First-principles data

DFT (PBEsol) run on SnS2, neutral S-on-Sn antisite in a sheet, 36-atom cell, Sn-rich finished: energy of formation = 3.35 eV
DFT (PBE) run on CO2 (space group P3221), (0001) surface, 7.7 Å film (remark: doubtful: it includes the strain energy of another functional's geometry) finished: surface energy σ = -1.15 J/m2
DFT (PBE) run on monoclinic Ba2Mg3Zr2Co2 (space group P2/m, no. 10) finished: V/N = 25.5 Å3/atom
DFT (PBEsol) run on trigonal Mg2CdZn3O6 (space group P3m1, no. 156) finished: a = 3.296 Å, lattice constant c = 15.98 Å
DFT (PBEsol) run on hexagonal GaP, (11-20) slab, thickness t = 3.8 Å finished: surface energy σ = 0.66 J/m2 [experimental value: GaP (zinc-blende, F-43m): surface energy 1.9 J/m² ((110) face)]
WC run on trigonal PtNiAl3 (space group P3m1, no. 156), (11-20) slab, thickness t = 8.2 Å finished: DOS within ~0.2 eV of EF = 0.337 states/eV per atom
HSE06@PBE run on rhombohedral CsICl2 (space group R-3m, no. 166), (10-10) slab, thickness t = 7.2 Å finished: computed minimum direct band gap = 3.351 eV
DFT (PBE) run on trigonal Hg2SeTe (space group P3m1, no. 156), Hg-site Zn (next to 1 Se and 3 Te), 1 in every 18 substituted finished: a = 4.550 Å, lattice constant c = 7.457 Å, average nearest-neighbor distance at the 4-coordinate dopant site = 2.638 Å, volumetric strain based on volume per atom = -1.309 %